DFT results

Calculations on monoclinic Sn$_{2}$Mo$_{3}$Ti (No. 12) with r2SCAN yield a mean atomic volume of 19 Å^3/atom.

With G₀W₀@r²SCAN, we obtain for monoclinic KBC$_{2}$O$_{6}$ (No. 5) a computed difference between the direct and fundamental G0W0 band gaps without excitonic effects of 0.51 eV.

As measured, SnSe (Pnma) has a cohesive energy of 619 kJ/mol (heats of formation). With AFQMC on cohesion (with the RPA's size correction), we obtain for beta-SnSe an AFQMC cohesive energy of 3.49 eV atom⁻¹ and a ratio of the correlation contribution to the total cohesive energy of 59 %.

With the learned potential PET-OMATPES, at its own relaxed structure and not DFT's, we obtain for monoclinic VSc$_{2}$CoN$_{4}$ (No. 7) a volume V after geometry optimisation with a machine-learned force field of 11.90 Å^3/atom, a formation energy ΔE$_{f}$ with structures relaxed and evaluated by a machine-learned interatomic potential of -1.253 eV atom⁻¹ and a MLIP energy above competing phases (MLIP-relaxed structures) of 158 meV/atom.